DFT results

Calculations on Co (space group No. 194) (under [0001] uniaxial tensile stress) with DFT (PBEsol) (remark: past the first instability in PBEsol) yield a distance between the Co-Co neighbours that the load stretches most (at 12.5% tensile strain) of 2.631 Å, a distance between the Co-Co neighbours that the load stretches most (at 15% tensile strain) of 2.671 Å, a distance between the Co-Co neighbours that the load stretches most (at 17.5% tensile strain) of 2.712 Å, a distance between the Co-Co neighbours that the load stretches most (at 20% tensile strain) of 2.753 Å, a distance between the Co-Co neighbours that the load stretches most (at 22.5% tensile strain) of 2.794 Å and a distance between the Co-Co neighbours that the load stretches most (at 25% tensile strain) of 2.836 Å.